Computed values

oxygen vacancy in amorphous mixed In–Ga oxide, metal ratio In:Ga = 2:1 by HSE06 (relaxed in HSE06) (remark: a learned potential made the glass; not checked against measurements; the RPA puts such levels lower in energy; some of its traps are shallow in r2SCAN, and may ionise in a larger cell; leaves out sites that trap nothing; at some sites another trap is over 1 eV lower) -> standard deviation over sites of the Fermi level at which charge states +2 and 0 have equal formation energy 0.36 eV
HfI₄* + SiI₃* → HfI₃* + SiI₄* on Si-terminated HfSi(210), indexed in the b < c < a setting by optB88-vdW//rev-vdW-DF2 (remark: this method puts whole depositions too far uphill; an adsorbate has partly split; a pose with a barely broken bond is lower) -> reaction energy at infinite separation of the adsorbed species 0.57 eV